Simulation summary

Q: What does PBE give for a 2D form of BiInSb2Te6 (remark: doubtful)?
A: The E_vac − E_VBM is 4.93 eV.

Q: What does HSE06 give for a 2D form of PtS2?
A: The E_vac − E_VBM is 7.03 eV.

Task: estimate the PBE result for a sheet of GeS (+1.5% uniaxial strain along a shortest lattice vector, other dimensions held).
Answer: E_vac − E_VBM 5.14 eV

Q: What does PBE give for a 2D form of AgBP2S6 (+0.75% biaxial strain in its plane)?
A: The E_vac − E_VBM is 5.78 eV.

Q: What does BLYP give for a 2D form of MoS2?
A: The E_vac − E_VBM is 5.64 eV.

Task: estimate the HSE06@PBE result for a 2D form of O8Te2Zr.
Answer: E_vac − E_VBM 10.40 eV

Task: estimate the RPBE result for a 2D form of AlGe2S5Sb (+1.6% biaxial strain in its plane) (remark: doubtful).
Answer: E_vac − E_VBM 4.90 eV

Task: estimate the MS2 result for a 2D form of GaSSeTl (remark: doubtful).
Answer: E_vac − E_VBM 6.83 eV

Task: estimate the r2SCAN result for a 2D form of SSeW (remark: doubtful).
Answer: E_vac − E_VBM 5.25 eV

Task: estimate the HSE06@PBE result for a sheet of PtSe2 (+2% uniaxial strain in its plane, at right angles to a shortest lattice vector).
Answer: E_vac − E_VBM 6.03 eV

Q: What does LDA give for a 2D form of GeS6TaV (on the lattice of SnTaVS6)?
A: The E_vac − E_VBM is 5.96 eV.

Q: What does HSE06 give for a 2D form of Cl2Mn?
A: The E_vac − E_VBM is 7.84 eV.

Task: estimate the r2SCAN result for a 2D form of GePb3Se4 (remark: doubtful).
Answer: E_vac − E_VBM 3.97 eV

Q: What does r²SCAN+D4 give for a 2D form of ordered In0.5Ga0.5Te (remark: doubtful)?
A: The E_vac − E_VBM is 5.65 eV.

Q: What does LAK give for a 2D form of ordered InSe0.5S0.5 (+2% biaxial strain in its plane) (remark: doubtful)?
A: The E_vac − E_VBM is 6.48 eV.

Task: estimate the PBE+D2 result for a 2D form of Cl6MnTi.
Answer: E_vac − E_VBM 6.25 eV